Calculations on 1T-NbSe$_{2}$ with MACE-MPA-0 (machine-learned potential) (remark: doubtful: it includes the strain energy of another functional's geometry) yield an E$_{f}$ of -0.82 eV/atom.
With GGA-PBEsol, we obtain for Sr$_{6}$SnGeO$_{2}$ (Pmma, no. 51) (ordered Pmma structure with 67% unlike-atom pairs) an E$_{f}$ of -1.53 eV/atom.
Calculations on Na2PdAs2 (Cmcm) with PET-OMat-S (machine-learned potential) yield an E$_{f}$ of -0.42 eV/atom.
With r²SCAN, we obtain for an atomically thin sheet of SbBiSeTe$_{2}$ (remark: doubtful: it includes the strain energy of another functional's geometry) an E$_{f}$ of -0.24 eV/atom.
With LDA, we obtain for BAlAsN (P3m1, no. 156) an E$_{f}$ of -0.70 eV/atom.
Calculations on In4Se3S (P-3m1) (P-3m1 order with 0% unlike pairs) with PET-OMAD-S+D3(BJ) (machine-learned potential) yield an E$_{f}$ of -0.46 eV/atom.
With GGA-PBE, we obtain for the Co-Ni-Cu compound CoNiCu (Fmm2, no. 42) an E$_{f}$ of 0.13 eV/atom.
Calculations on Fe$_{3}$Bi$_{4}$O$_{6}$F$_{6}$ (I-43m, no. 217) with PBE+U yield an E$_{f}$ of -2.09 eV/atom.